HSE06 on r²SCAN geometries predicts that a Zn atom (bonded to 4 O and 1 H; to 4 O without the defect; 1.94 Å from the defect) at interstitial H (charge -1; as H on metal; nearest metals Zn at 1.7 Å, Zn at 1.9 Å, In at 2.3 Å, Ga at 2.4 Å and Zn at 3.1 Å) in amorphous oxide with a metal composition of In:Ga:Zn = 5:1:3 (remark: such values missed their lab check; a learned potential made the glass; usually not the lowest form at this charge) has a C_Q(⁶⁷Zn) of 21.2 MHz.
r²SCAN with semicore states predicts that a Zn atom (bonded to 5 O at 1.90 to 2.44 Å) in amorphous In-Zn-O with In:Zn = 1:2 (defect-free, melt-quenched sample 7) (remark: such values missed their lab check; a learned potential made the glass) has a C_Q(⁶⁷Zn) of -14.4 MHz.
r²SCAN with semicore states predicts that a Zn atom (bonded to 4 O at 1.92 to 1.99 Å) in amorphous In-Zn-O with In:Zn = 2:1 (defect-free, melt-quenched sample 3) (remark: such values missed their lab check; a learned potential made the glass) has a C_Q(⁶⁷Zn) of -14.4 MHz.
HSE06 on r²SCAN geometries predicts that a Zn atom (bonded to 4 O; to 5 O without the defect; 2.47 Å from the defect) at an O vacancy holding one H (charge +1; as H on metal; the missing O was bonded to 3 In and 1 Zn; nearest metals In at 2.2 Å, In at 2.5 Å, Zn at 2.5 Å, In at 2.5 Å and In at 3.0 Å) in amorphous oxide with a metal composition of In:Ga:Zn = 1:3:6 (remark: such values missed their lab check; a learned potential made the glass) has a C_Q(⁶⁷Zn) of 21.6 MHz.
LAK on r²SCAN geometries gives a Zn atom (bonded to 4 O; 2.31 Å from the defect) at interstitial H (charge -1; as a hydroxyl; nearest metals Zn at 2.3 Å, Zn at 2.3 Å, Zn at 2.5 Å, Zn at 2.6 Å and Zn at 2.8 Å) in amorphous oxide with a metal composition of In:Ga:Zn = 2:1:3 (remark: such values missed their lab check; a learned potential made the glass; metals trap two of the electrons, and in HSE06 such forms are almost never as stable as charge +1; includes a lasting rearrangement of the glass) a C_Q(⁶⁷Zn) of -23.0 MHz.
LAK on r²SCAN geometries gives a Zn atom (bonded to 4 O; 3.06 Å from the defect) at an O vacancy holding two H (charge +2; as one H on metal and a hydroxyl; the missing O was bonded to 4 Zn; nearest metals Zn at 1.9 Å, Zn at 1.9 Å, Zn at 2.3 Å, Zn at 2.9 Å and Zn at 3.1 Å) in amorphous Ga-Zn-O with Ga:Zn = 1:5 (remark: such values missed their lab check; a learned potential made the glass) a C_Q(⁶⁷Zn) of 18.6 MHz.
r2SCAN meta-GGA predicts that a Zn atom (bonded to 4 O; 3.63 Å from the defect) at interstitial H (charge -1; as H on metal; nearest metals In at 1.7 Å, Ga at 2.5 Å, Ga at 3.1 Å, Ga at 3.1 Å and In at 3.2 Å) in amorphous In-Ga-Zn oxide (In:Ga:Zn = 1:2:1) (remark: such values missed their lab check; a learned potential made the glass; usually not the lowest form at this charge) has a C_Q(⁶⁷Zn) of -25.4 MHz and an electric field gradient asymmetry parameter of 0.52.
HSE06 on r²SCAN geometries gives a Zn atom (bonded to 6 O; to 5 O without the defect; 3.01 Å from the defect) at interstitial H (charge -1; as a hydroxyl; nearest metals Zn at 2.4 Å, Zn at 2.6 Å, Ga at 2.7 Å, In at 2.7 Å and In at 3.0 Å) in amorphous oxide with a metal composition of In:Ga:Zn = 3:2:1 (remark: such values missed their lab check; a learned potential made the glass; metals trap two of the electrons, and in HSE06 such forms are almost never as stable as charge +1; includes a lasting rearrangement of the glass) a C_Q(⁶⁷Zn) of 13.7 MHz.